Computed values

formula	symmetry	case	theory	remark	result
Al1 La1 Mg1 Y1	Imm2	-	PET-OMat-S (machine-learned potential)	-	highest zone-centre vibration of the computed cell 218.0 cm⁻¹
V2AlZn2	P1	-	PET-OMat-S (machine-learned potential)	-	highest zone-centre vibration of the computed cell 318.8 cm⁻¹
Bi1 In1	F-43m	-	PBEsol	-	highest zone-centre vibration of the computed cell 140.3 cm⁻¹
H4 In3 S4 Tl1	P1	-	r2SCAN+D3(BJ)	-	highest zone-centre vibration of the computed cell 4357 cm⁻¹; energy of mixing from InHS and TlHS in the P-1 structure -5.234 meV/atom
Ag2ZnSiS2TeSe	Cm	-	LDA	-	highest zone-centre vibration of the computed cell 451.6 cm⁻¹
Li3VS3Se	R3m	-	HSEsol	-	highest zone-centre vibration of the computed cell 540.6 cm⁻¹
MoWF10	P-1	-	r2SCAN+rVV10	-	highest zone-centre vibration of the computed cell 733.7 cm⁻¹; largest spin moment on one atom 0.845 μB; energy of mixing from MoF5 and WF5 in the C2/c structure -38.81 meV/atom
B3 MgS	-	-	MACE-MPA-0 (machine-learned potential)	-	highest zone-centre vibration of the computed cell 304.8 cm⁻¹
Au2 Bi2 Cs1 Rb3	Pm	-	r²SCAN	-	highest zone-centre vibration of the computed cell 147.2 cm⁻¹
SrNbO2	C2/m	on the lattice of SrVO2	PET-OMat-S (machine-learned potential)	doubtful	highest zone-centre vibration of the computed cell 412.2 cm⁻¹
Cd1 Ge2 Si2 Sr2 Zn3	C2	-	PET-OMAD-S (machine-learned potential)	-	highest zone-centre vibration of the computed cell 337.5 cm⁻¹
Na4H2O2BrCl	Pm	-	r2SCAN+D4	-	highest zone-centre vibration of the computed cell 3771 cm⁻¹; energy of mixing from Na2HOBr and Na2HOCl in the P21/m structure 3.472 meV/atom